DFT results

TbRhPtGe (space group Pna21, #33) / PBE / formation enthalpy -0.94 eV per atom
CaGa2Se4 (space group Pc, #7) / r²SCAN+D3 / formation enthalpy -1.11 eV per atom
CuCl2 (space group C2/c, #15) / r²SCAN / formation enthalpy -0.72 eV per atom; vs expt.: CuCl2 (C2/m): formation enthalpy = -220.1 kJ/mol (298 K)
CaNiC2 (space group Amm2, #38) / r²SCAN / formation enthalpy -0.26 eV per atom